## sapphire (Al2O3), F_{O}-Mg_{Al}, q = -1, S = 1/2, approximately C1 symmetry
r2SCAN on HSE06 geometries results
remark: this charge is never the stable one
combined contribution of all aluminum atoms to the net spin magnetisation: 0.45 electrons
combined contribution of all fluorine atoms to the net spin magnetisation: 0.16 electrons
combined contribution of all magnesium atoms to the net spin magnetisation: 0.05 electrons
combined contribution of all oxygen atoms to the net spin magnetisation: 0.34 electrons

## clean (100) face of germanium with p(2×2)-ordered buckled dimers, band of the C-H stretch of CH3 bonded to N (the higher in wavenumber of 2 such; 2 modes per cell) at the reacting site after the step SiMe3(NMe2) → SiMe3* + NMe2*, lateral cell size 1.3 nm²
DFT (PBEsol) results
remark: not checked against measurements; the product may have lower forms
infrared intensity per cell for polarization perpendicular to the surface: 30 km/mol

## Si-H scission in the SiGe cluster model SiH2(GeH3)-H by HF in the presence of H3O⁺ in water, 1 M pre-complexed etchant, +3 explicit H2O, direct reaction, no adduct formed
r2SCAN-D4/SMD//B3LYP-D4 results
remark: this method missed its lab check
ΔG‡ at 25 °C (maximum rise in G from the reactants or any prior minimum): 86.5 kJ mol⁻¹
log10 of the pseudo-first-order Eyring rate constant per bond in s⁻¹ at 25 °C and 1 mol/L preassociated etchant: -2.4

## A-type La2O3, Hf_{La}-Va_{O}, charge -3, spin 1, on the O site with 4 La at a mean 2.39 Å, about Cs symmetry, nucleus: O with 1 Hf at 2.04 Å and 4 La at 2.36 to 3.16 Å, 4.58 Å from the atom with the most spin, mean of 2 alike
hybrid DFT (HSE06) results
remark: the ground state is unsure
¹⁷O HFC principal value A_ii (lowest in magnitude): 0.19 MHz
¹⁷O principal hyperfine coupling constant (middle by magnitude): 0.88 MHz
principal component of A(¹⁷O) with the largest absolute value: -3.24 MHz
core-polarisation term of the isotropic ¹⁷O HFCC: 0.59 MHz

## Ga on Si's site near the interface of SiO2 on the polar faces of GaN, 2.5 Å into the amorphous SiO2 from interface 1, the Ga face, (0001), of GaN against SiO2, at a site bonded to 4 O
HISS results
remark: one site in one model; shallow levels aren't counted
stable charge state q for E_F anywhere in the GaN band gap: -1 e

## HF-mediated aqueous cleavage of the Si-O bond, deposited-SiO2 cluster model Si(OH)3-OC2H5, plus 3 explicit H2O, etchant conc. 1 M, proceeding associatively on a path other than the lowest found
LC-ωPBE-D3(BJ)/SMD//B3LYP-D4 results
remark: this method missed its lab check
ΔG‡ at 25 °C (maximum rise in G from the reactants or any prior minimum): 69.9 kJ mol⁻¹

## Ga at the Mo(110)/α-quartz SiO2(0001) coincidence interface with O-terminated SiO2, on the highest-compression Mo site, 1 solute per 1.19 nm², 17:6 surface-cell ratio, 4.7° in-plane rotation, SiO2 under -0.9% and -4.3% strain
DFT (r2SCAN) results
remark: not checked against measurements; an idealized interface, with no sites tried inside the SiO2; the partner has distorted
E_seg relative to a substitutional site in bulk Mo (negative if bound): 0.16 eV

## HfO2 (polar orthorhombic Pca2₁) doped with Y on 12.5% of the cation sublattice and charge-balanced by vacancies on 3.12% of O sites, (001) film, in-plane biaxial strain +2%, a single quasi-random Hf28Y4O62 configuration
r2SCAN+rVV10 results
effective coordination number of yttrium: 6.7
average first-shell bond length of Y: 2.303 Å
effective coordination number of hafnium: 6.4
average first-shell bond length of Hf: 2.134 Å
effective coordination number of oxygen: 3.3
average first-shell bond length of O: 2.148 Å